Calculated properties

According to PET-MAD-S 1.6 (machine-learned potential), TaVN [P-3m1] has a V/N of 12 Å^3/atom.
At the r2SCAN meta-GGA level, SiTeS [I212121] shows a V/N of 29 Å^3/atom.
According to PET-OMAD-S (machine-learned potential), ScInS2 [R3m] (biaxially strained by -2.4% in the (0001) plane) has a V/N of 21 Å^3/atom.
At the r²SCAN+SOC level, TaVC [P31m] shows a V/N of 12 Å^3/atom.